DFT results

Q: What does r2SCAN give for hexagonal TiB2?
A: The r2SCAN resistivity of a square wire of width 8 nm at 300 K is 30.1 uOhm cm.

In the lab, BiAsO4 (phase not stated) shows a formation enthalpy of -795.21 kJ/mol (298.15 K).
Q: What does r2SCAN+D4 give for monoclinic BiAsO4 [P21/m]?
A: The E_form is -1.47 eV/atom.

Q: What does DD-r2SCANH give for K3NaMgCl6 [R-3c]?
A: The excess of the smallest direct bandgap over the fundamental bandgap at the DD-r2SCANH level is 0.07 eV.

Task: estimate the r2SCAN result for Ta4NiB [P4/mcc].
Answer: transport spin polarization (negative if minority spins dominate) 0.0 %, min. plasma freq. over all directions 2.29 eV, maximum directional plasma frequency ωp,max 3.20 eV, resistivity scaling figure of merit ρ0 × λ 23.7 10⁻¹⁶ Ω m², resistivity–mean free path product along the most favorable axis 16.9 10⁻¹⁶ Ω m² and resistivity–mean free path product along the least favorable axis 29.8 10⁻¹⁶ Ω m²